Crystal & Symmetry & Method & Result \\
\hline
monoclinic Ga$_2$IrO$_5$ & C2/m & r2SCAN & computed band gap 0.0 eV \\
NiGa2Sb3 & P21 & r2SCAN+rVV10 & volume 22 Å³ per atom \\